Simulation summary

B3LYP-D4/C-PCM predicts that the second transition state in the aqueous cleavage of the Si-O bond of Si(OH)2-O in the ring Si(OH)2O(SiH2O) (a cluster model of strained SiO2) by F⁻ (3 further explicit waters, etchant at 1 mol/L, associative path; at this point: Si-O breaks) has a Si-O distance (bond to the leaving group) of 2.180 Å and a magnitude of the imaginary frequency of 157 cm-1. B3LYP-D4/C-PCM gives the second transition state in the aqueous cleavage of the Si-O bond of Si(OH)3-OSi(OH)3 (a cluster model of SiO2) by water (3 further explicit waters, in pure water, associative path; at this point: Si-O breaks and H transfer) a Si-O distance (bond to the leaving group) of 1.889 Å and a magnitude of the imaginary frequency of 364 cm-1.